Simulation summary

PbS2 [I4/mcm]
functional: HSE06
remark: doubtful: it includes the strain energy of another functional's geometry
formation energy: -0.31 eV/atom

In2Fe2SbTe3 [Imm2]
functional: PBEsol
formation energy: 0.17 eV/atom

Sc4TeY3 [Cmmm]
functional: LDA
remark: doubtful: it includes the strain energy of another functional's geometry
formation energy: 0.13 eV/atom

S4ScTl2Y [P2/m]
functional: PBEsol
volume: 23.7 Å³/atom

Fe5Pt2 [C2/m]
functional: PBEsol
density: 12.71 g/cm³
mean distance to the nearest neighbour: 2.479 Å
lattice constant a: 9.244 Å
lattice constant b: 2.815 Å
lattice constant c: 6.765 Å
β of the conventional cell: 96.55 °

Cd4Mg3S2Te6Zn [Cm]
functional: GLLB-SC
electron effective mass: 0.16 m_e

Cu2MnPt [P4/mmm], at a pressure of 5 GPa
functional: PBEsol
volume: 12.6 Å³/atom

Mn5Ti3V4Zr4 [I4mm]
functional: PBEsol
formation energy: 0.01 eV/atom